amorphous In-Ga-Zn oxide (In:Ga:Zn = 2:1:3), O atom (bonded to 1 Ga and 2 Zn; to 1 In, 1 Ga and 1 Zn without the defect; 3.02 Å from the defect) at interstitial H (charge -1; as a hydroxyl; nearest metals Zn at 2.4 Å, Ga at 2.5 Å, In at 2.7 Å, In at 2.7 Å and In at 2.7 Å) by LAK on r2SCAN geometries (remark: such values missed their lab check; a learned potential made the glass; metals trap two of the electrons, and in HSE06 such forms are almost never as stable as charge +1; includes a lasting rearrangement of the glass) => C_Q(¹⁷O) -1.56 MHz
amorphous InZnO_x (In/Zn = 2/1), O atom (bonded to 3 In and 1 Zn; 3.50 Å from the defect) at interstitial H (charge +1; as a hydroxyl; nearest metals In at 2.4 Å, In at 2.7 Å, In at 2.8 Å, In at 2.9 Å and In at 3.3 Å) by LAK on r2SCAN geometries (remark: such values missed their lab check; a learned potential made the glass) => C_Q(¹⁷O) -0.83 MHz
a-InGaZnO₄, O atom (neighbours In at 2.13 Å (which has 5 O), Ga at 2.17 Å (5 O), In at 2.21 Å (5 O), In at 2.25 Å (6 O); 2.35 Å from the defect) at an O vacancy (charge +2; the missing O was bonded to 3 In and 1 Zn; nearest metals In at 2.2 Å, In at 2.4 Å, Zn at 2.5 Å, In at 2.5 Å and Zn at 3.1 Å) by HSE06 on r2SCAN geometries (remark: such values missed their lab check; a learned potential made the glass) => C_Q(¹⁷O) 3.94 MHz, quadrupole asymmetry parameter η 0.52
a-Ga₂O₃, O atom (bonded to 3 Ga at 1.87 to 1.96 Å), pristine, quenched model 3 by r2SCAN with semicore states (remark: such values missed their lab check; a learned potential made the glass) => C_Q(¹⁷O) 4.46 MHz
non-crystalline In–Ga–Zn oxide with [In]:[Ga]:[Zn] = 5:1:6, O atom (bonded to 2 In and 1 Zn; to 2 In and 2 Zn without the defect; 3.73 Å from the defect) at interstitial H (charge +1; as a hydroxyl; nearest metals Zn at 2.5 Å, Zn at 2.6 Å, In at 2.7 Å, In at 3.0 Å and Zn at 3.3 Å) by r2SCAN (remark: such values missed their lab check; a learned potential made the glass) => C_Q(¹⁷O) 4.36 MHz, quadrupole asymmetry parameter η 0.85
amorphous InGaO_x (In/Ga = 3/1), O atom (bonded to 4 In; 3.46 Å from the defect) at interstitial H (charge -1; as a hydroxyl; nearest metals Ga at 2.5 Å, Ga at 2.5 Å, In at 2.5 Å, In at 2.6 Å and In at 2.7 Å) by r2SCAN (remark: such values missed their lab check; a learned potential made the glass; metals trap two of the electrons, and in HSE06 such forms are almost never as stable as charge +1) => C_Q(¹⁷O) 4.89 MHz, quadrupole asymmetry parameter η 0.65
amorphous InZnO_x (In/Zn = 1/3), O atom (neighbours Zn at 2.01 Å (which has 3 O), Zn at 2.07 Å (4 O), Zn at 2.15 Å (4 O), In at 2.16 Å (5 O); 1.75 Å from the defect) at an O vacancy holding one H (charge +1; as H on metal; the missing O was bonded to 1 In and 3 Zn; nearest metals Zn at 1.7 Å, In at 2.1 Å, Zn at 2.2 Å, Zn at 2.5 Å and Zn at 3.1 Å) by HSE06 on r2SCAN geometries (remark: such values missed their lab check; a learned potential made the glass) => C_Q(¹⁷O) 3.22 MHz, quadrupole asymmetry parameter η 0.70
non-crystalline In–Ga–Zn oxide with [In]:[Ga]:[Zn] = 2:1:1, O atom (bonded to 2 In and 1 Ga; 3.32 Å from the defect) at an O vacancy (charge 0; the missing O was bonded to 2 In and 2 Zn; nearest metals Zn at 1.6 Å, Zn at 1.9 Å, In at 2.1 Å, In at 2.5 Å and Ga at 3.4 Å) by LAK on r2SCAN geometries (remark: such values missed their lab check; a learned potential made the glass) => C_Q(¹⁷O) 4.68 MHz